InGa2TeSe2, 2D sheet, uniaxially strained in-plane by +3%, normal to a shortest lattice vector; LDA (remark: doubtful); E_vac − E_VBM 5.23 eV
antimony trisulfide, 2D sheet, in the unit cell of Sb2Se3; r2SCAN; E_vac − E_VBM 5.71 eV
Mo2S2SeTe, sheet; LDA (remark: doubtful); E_vac − E_VBM 5.89 eV
BiSbSeTe2, sheet; r2SCAN (remark: doubtful); E_vac − E_VBM 5.78 eV
copper(II) chloride, 2D sheet; r2SCAN+D4; E_vac − E_VBM 7.11 eV
ordered ScSbS0.5Te2.5, 2D sheet; rev-vdW-DF2 (remark: doubtful); E_vac − E_VBM 5.24 eV
ZrSnSSe3, 2D sheet; HSE06; E_vac − E_VBM 6.49 eV
InSiTe3, 2D sheet, -3% equibiaxial in-plane strain; PBEsol; E_vac − E_VBM 4.91 eV
tin disulfide, 2D sheet, -1.2% equibiaxial in-plane strain; r2SCAN; E_vac − E_VBM 7.02 eV
ordered W0.5Mo0.5O3, 2D sheet, +0.8% equibiaxial in-plane strain; r2SCAN (remark: doubtful); E_vac − E_VBM 8.57 eV
ScGeBiTe4, 2D sheet; HSEsol (remark: doubtful); E_vac − E_VBM 6.21 eV
K2O, sheet; PBEsol; E_vac − E_VBM 1.73 eV
ordered In0.75Ga0.25Te, 2D sheet; PBEsol (remark: doubtful); E_vac − E_VBM 5.46 eV
SnInBiTe4, 2D sheet; HSE06 (remark: doubtful); E_vac − E_VBM 5.38 eV
WMoS3Se, sheet, -1% uniaxial strain in its plane, at right angles to a shortest lattice vector; WC (remark: doubtful); E_vac − E_VBM 5.90 eV
ordered Hf0.75Ti0.25S2, 2D sheet, +3% equibiaxial in-plane strain; HSE06; E_vac − E_VBM 7.11 eV
CdF2, sheet; HSE06@PBE; E_vac − E_VBM 10.34 eV